Calculated properties

| Crystal | Symmetry | Theory | Remark | ΔH_f [eV atom⁻¹] | lab value |
|---|---|---|---|---|---|
| Sr4SbBiO | I4mm | SevenNet-0 (machine-learned potential) | - | -1.54 | - |
| Ga3La2Mg | P4/mmm | HSE06 hybrid DFT | - | -0.48 | - |
| PdPtLa2 | Fm-3m | r2SCAN meta-GGA | - | -0.99 | - |
| Al3TaTi2 | P-3m1 | r2SCAN meta-GGA | - | -0.28 | - |
| NiMoGe | Pnma | MACE-MPA-0 (machine-learned potential) | - | -0.22 | - |
| ordered NbS0.75Se0.5Te0.75 | P3m1 | rVV10 | - | -0.74 | - |
| MgCd4ZnS6 | P3m1 | DFT-LDA | doubtful: it includes the strain energy of another functional's geometry | -0.83 | - |
| ordered Ba0.5Sr0.5Ga2 | F-43m | r²SCAN+D3(BJ) | - | -0.43 | - |
| Al2IrRu2Mo | I4mm | vdW-DF-cx | - | -0.54 | - |
| BiSbTe2Cl2 | Pm | optB88-vdW | - | -0.64 | - |
| Ir2CaSiP | I4mm | rSCAN | - | -0.98 | - |
| Re2N | P63/mmc | DFT (PBEsol) | - | -0.11 | Re2N (phase not stated): formation enthalpy = 1 kcal/mol (298 K) |
| L21 InCu2Ti | - | SCAN | - | -0.22 | - |
| CuCNTe | R3m | WC | - | 0.49 | - |
| Sn3Cd2O8 | C2/m | DFT (PBEsol) | - | -1.52 | - |
| Nb2Ta2Ti | C2/m | DFT-LDA | - | 0.01 | - |
| In3Na2BrCl4 | C2/m | DFT (PBEsol) | - | -1.16 | - |
| WNbTi2N2 | P4mm | DFT-LDA | - | -0.79 | - |
| MoWTaHf | Pm | DFT (PBEsol) | - | 0.03 | - |
| In4GaBSb6 | C222 | HSE06 hybrid DFT | doubtful: it includes the strain energy of another functional's geometry | -0.03 | - |
| BiLuLi2Te4 | P2/m | AM05 | - | -0.85 | - |
| YTa2Rh3 | P4/mmm | BEEF-vdW | - | -0.49 | - |
| InAuIrZr | F-43m | optB88-vdW | - | -0.46 | - |
| TaSr2NO3 | Cmcm | r²SCAN+rVV10 | - | -2.85 | - |
| ZnAuNi2 | Cmmm | LAK | doubtful: it includes the strain energy of another functional's geometry | 0.04 | - |
| Al2Cu2S3O | Pm | DFT (PBEsol) | - | -0.99 | - |
| CsKZnSiTe4 | I222 | DFT (PBEsol) | - | -0.58 | - |
| AlZn2Ti3 | Cmmm | SOGGA | - | -0.28 | - |
| YLiTl2I6 | Fm-3m | HSE06 hybrid DFT | - | -1.23 | - |
| ordered Sn0.6Si0.4 | I41/amd | AM05 | doubtful: it includes the strain energy of another functional's geometry | 0.15 | - |
| Ba2CaZnO4 | Cmmm | DFT (PBEsol) | - | -2.14 | - |
| HgCd2S2Te | Imm2 | r2SCAN meta-GGA | - | -0.55 | - |